Computed values

Calculations on NaBiSe2 (R-3m) with r²SCAN with spin-orbit coupling yield a valence-band-edge spin splitting calculated with r²SCAN of 0.000 meV, an αR (VBM, r2SCAN) of 0.00 eV Å, a conduction-band-edge spin splitting calculated with r²SCAN of 0.000 meV, a r²SCAN conduction-band-edge Rashba constant of 0.00 eV Å and a valley splitting at the valence band maximum (r2SCAN) of 0.000 meV.
With r²SCAN+rVV10, we obtain for Sr2SbBr (R-3m) a bulk modulus B of 26 GPa.
Calculations on vacancy-ordered double perovskite Rb2HfBr6 (Fm-3m) with r²SCAN+rVV10 yield a formation energy from the elements of -1.86 eV atom⁻¹.
With r²SCAN+rVV10, we obtain for Ba2SbBr (R-3m) a V/N of 41.5 Å³ per atom.